{"compound": "amorphous Ir60Ta15N25", "system": "melt-quenched", "method": "r²SCAN on PBEsol geometries", "remark": "its elements have begun to separate, so it may depend on the cell's size; a learned potential made the glass", "electronic density of states at the Fermi energy [states/(eV atom)]": 0.62}
{"compound": "cubic Cu", "space_group": "Fm-3m", "system": "randomly placed Cl atoms on Cu sites, concentration of 12.0 per 100 host sites", "method": "PBEsol", "remark": "the lattice partly rebuilt itself on relaxing; a cell changed shape, which a film might not allow", "N(E_F) [states/(eV atom)]": 0.27}
{"compound": "amorphous Ti36Al24N40", "system": "melt-quenched", "method": "r²SCAN on PBEsol geometries", "remark": "a learned potential made the glass", "electronic density of states at the Fermi energy [states/(eV atom)]": 0.39}
{"compound": "W2N", "space_group": "I41/amd", "system": "free-standing 0.8 nm diameter [100] nanowire, 18 atoms per repeat, as W12N6", "method": "PBEsol on rescaled r²SCAN geometries", "remark": "partly reconstructed from the ideal cut", "N(E_F) [states/(eV atom)]": 0.897}
{"compound": "orthorhombic NiSi", "space_group": "Pnma", "system": "randomly placed F atoms on Si sites, 6% of Si sites, equivalent to 3.1 per 100 total lattice sites", "method": "LDA on PBEsol geometries", "remark": "a cell changed shape, which a film might not allow", "N(E_F) [states/(eV atom)]": 0.29}
{"compound": "cubic AlOs", "space_group": "Pm-3m", "system": "free-standing 0.57 nm diameter [110] nanowire, wire stoichiometry Al4Os4, 8 atoms in the 1D unit cell", "method": "PBEsol + non-self-consistent spin-orbit coupling on rescaled r²SCAN geometries", "remark": "partly reconstructed from the ideal cut", "N(E_F) [states/(eV atom)]": 0.303}
{"compound": "cubic AlNi", "space_group": "Pm-3m", "system": "randomly placed Cu atoms on Ni sites, 12% of Ni sites, equivalent to 6.1 per 100 total lattice sites", "method": "r²SCAN on PBEsol geometries", "N(E_F) [states/(eV atom)]": 0.34}
{"compound": "hexagonal Si2V", "space_group": "P6222", "system": "randomly placed Si vacancies, defect site fraction 5.8/100 overall, 9% on Si sites, spin-polarized with FM initial guess", "method": "LDA on PBEsol geometries", "N(E_F) [states/(eV atom)]": 0.53}
{"compound": "Ir", "space_group": "Fm-3m", "system": "randomly placed F atoms on Ir sites, 5.8 per 100 lattice sites", "method": "LDA on PBEsol geometries", "remark": "many defects may have changed form on relaxing", "N(E_F) [states/(eV atom)]": 0.92}
{"compound": "cubic Al2La", "space_group": "Fd-3m", "system": "antisite disorder, degree of long-range order η = 0.01, 1 for perfect order, 0 for a random alloy", "method": "LDA on PBEsol geometries", "remark": "the lattice partly rebuilt itself on relaxing; a cell changed shape, which a film might not allow; not fully relaxed", "N(E_F) [states/(eV atom)]": 0.64, "excess energy per atom over the defect-free crystal [eV/atom]": 0.254}
{"compound": "Ta60Al15N25 as a non-crystalline solid", "system": "formed by rapid cooling of the melt", "method": "r²SCAN on PBEsol geometries", "remark": "a learned potential made the glass", "electronic density of states at the Fermi energy [states/(eV atom)]": 0.43}
{"compound": "CuAl", "space_group": "C2/m", "system": "randomly placed N atoms on Cu sites, 6.0 per 100 lattice sites, or 12% of the Cu sites", "method": "PBEsol", "remark": "the lattice partly rebuilt itself on relaxing", "N(E_F) [states/(eV atom)]": 0.25}
{"compound": "cubic CoSi", "space_group": "P213", "system": "free-standing 0.66 nm thick (100) film, 12-atomic-layer slab, both surfaces Co/Si-terminated and cut 0.87 Å above the next Co/Si layer, ordered Cl adlayer on the top surface at 5.2 atoms/nm²", "method": "RPBE on rescaled r²SCAN geometries", "remark": "a lower magnetic state may have been missed; functionals differ widely on its moments", "electronic density of states D(E_F) per atom of the conducting material [states/(eV atom)]": 0.662}
{"compound": "tetragonal Al3Zr", "space_group": "I4/mmm", "system": "free-standing 0.44 nm thick (101) film, D0₂₃ structure, symmetric Al-terminated slab of 9 layers, cut 0.49 Å above the next Al atomic plane", "method": "PBEsol on rescaled r²SCAN geometries", "remark": "the relaxation wasn't fully converged; functionals differ widely on its moments", "N(E_F) [states/(eV atom)]": 1.06}
{"compound": "Ru48Ta12N40 as a non-crystalline solid", "system": "formed by rapid cooling of the melt", "method": "LDA on PBEsol geometries", "remark": "some light atoms bonded to each other; a learned potential made the glass", "electronic density of states at the Fermi energy [states/(eV atom)]": 0.61}
{"compound": "cubic AlMo3", "space_group": "Pm-3n", "system": "free-standing 0.74 nm diameter [111] nanowire, wire stoichiometry Al6Mo18, 24 atoms in the 1D unit cell", "method": "RPBE on rescaled r²SCAN geometries", "remark": "functionals differ widely on its moments", "N(E_F) [states/(eV atom)]": 0.799}
{"compound": "hexagonal Al3Y", "space_group": "P63/mmc", "system": "randomly placed Al atoms on Y sites, 25% of Y sites, equivalent to 6.2 per 100 total lattice sites", "method": "PBEsol", "N(E_F) [states/(eV atom)]": 0.37}
{"compound": "orthorhombic CaSi", "space_group": "Cmcm", "system": "randomly placed Si atoms on Ca sites, 12% of Ca sites, equivalent to 6.2 per 100 total lattice sites", "method": "LDA on PBEsol geometries", "remark": "many defects may have changed form on relaxing", "N(E_F) [states/(eV atom)]": 0.38}
{"compound": "Ru45Si30N25 as a non-crystalline solid", "system": "formed by rapid cooling of the melt", "method": "PBEsol", "remark": "its elements have begun to separate, so it may depend on the cell's size; not fully relaxed; a learned potential made the glass", "electronic density of states at the Fermi energy [states/(eV atom)]": 0.50}
{"compound": "cubic W", "space_group": "Im-3m", "system": "randomly placed Hf atoms on W sites, concentration of 12.0 per 100 host sites", "method": "LDA on PBEsol geometries", "N(E_F) [states/(eV atom)]": 0.40}
{"compound": "tetragonal Al2Cu", "space_group": "I4/mcm", "system": "randomly placed Mg atoms on Al sites, 9% of Al sites, equivalent to 6.2 per 100 total lattice sites", "method": "LDA on PBEsol geometries", "N(E_F) [states/(eV atom)]": 0.35}
{"compound": "amorphous Ti48Al12O40", "system": "melt-quenched", "method": "r²SCAN on PBEsol geometries", "remark": "a learned potential made the glass", "electronic density of states at the Fermi energy [states/(eV atom)]": 0.50}
{"compound": "TaSi2", "space_group": "P6222", "system": "free-standing 2.4 nm thick (0001) film, 11 atomic layers", "method": "PBEsol + non-self-consistent spin-orbit coupling on rescaled r²SCAN geometries", "N(E_F) [states/(eV atom)]": 0.532}
{"compound": "orthorhombic Si2Ti", "space_group": "Cmcm", "system": "free-standing 1.51 nm diameter [001] nanowire, wire stoichiometry Ti15Si30, 45 atoms in the 1D unit cell", "method": "r2SCAN", "remark": "magnetic here, unlike the bulk, perhaps spuriously", "N(E_F) [states/(eV atom)]": 0.292}
{"compound": "Ti36Si54N10 as a non-crystalline solid", "system": "formed by rapid cooling of the melt", "method": "r²SCAN on PBEsol geometries", "remark": "a learned potential made the glass", "electronic density of states at the Fermi energy [states/(eV atom)]": 0.47}
{"compound": "Ta", "space_group": "Im-3m", "system": "randomly placed In atoms on Ta sites, 3.0 per 100 lattice sites", "method": "PBEsol", "N(E_F) [states/(eV atom)]": 1.1}
{"compound": "hexagonal CW", "space_group": "P-6m2", "system": "free-standing 3.03 nm thick (10-10) film, 24-atomic-layer slab, asymmetrically terminated, topmost layer C", "method": "PBEsol + non-self-consistent spin-orbit coupling on rescaled r²SCAN geometries", "remark": "functionals differ widely on its moments", "N(E_F) [states/(eV atom)]": 0.242}
{"compound": "orthorhombic Si2Zr", "space_group": "Cmcm", "system": "antisite disorder, degree of long-range order η = 0.49, 1 for perfect order, 0 for a random alloy", "method": "r²SCAN on PBEsol geometries", "remark": "the lattice partly rebuilt itself on relaxing; a cell changed shape, which a film might not allow; not fully relaxed", "N(E_F) [states/(eV atom)]": 0.39, "excess energy per atom over the defect-free crystal [eV/atom]": 0.358}
{"compound": "cubic AlCo", "space_group": "Pm-3m", "system": "randomly placed interstitial O atoms, 11.8 defects per 100 lattice sites, initialized ferromagnetically", "method": "PBEsol", "remark": "the interstitials may not be on their most stable site; not fully relaxed", "N(E_F) [states/(eV atom)]": 0.46}
{"compound": "TiN", "space_group": "Fm-3m", "system": "free-standing 5.08 nm thick (100) film, 24 atomic layers", "method": "r2SCAN", "N(E_F) [states/(eV atom)]": 0.404}
{"compound": "Ti3Al", "space_group": "P63/mmc", "system": "randomly placed Al vacancies, 6.2 per 100 lattice sites, or 25% of the Al sites", "method": "LDA on PBEsol geometries", "remark": "the lattice partly rebuilt itself on relaxing; a cell changed shape, which a film might not allow; not fully relaxed", "N(E_F) [states/(eV atom)]": 1.2}
{"compound": "trigonal Al3Pt2", "space_group": "P-3m1", "system": "free-standing 0.76 nm diameter [2-1-10] nanowire, wire stoichiometry Al7Pt5, 12 atoms in the 1D unit cell", "method": "RPBE on rescaled r²SCAN geometries", "N(E_F) [states/(eV atom)]": 0.500}